DFT results

According to ωB97X-D3(BJ), gaseous La(OH)2⁻ (singlet, anion of: dihydroxolanthanum) has a center–ligand internuclear distance R(La–O) of 2.185 Å and a ∠O–La–O of 114 °.
At the ωB97X-D3(BJ) level, gaseous LaOCl⁺ (doublet, cation of: chlorooxolanthanum) shows an internuclear separation R(La–O) of 2.144 Å, an internuclear separation R(La–Cl) of 2.487 Å and an angle subtended at La by Cl and O of 109 °.